When a neutral N interstitial in AlCu (R-3m) (32-atom cell, Al-rich) is calculated with DFT-PBE (remark: doubtful), the formation energy is 0.59 eV.

We ran DFT-PBEsol on a Va_In^× center (next to 2 P and 2 Sb) in In3P2Sb (I-4m2) (vs. pure elements, 30 atoms/cell) and found that its formation energy is 2.21 eV.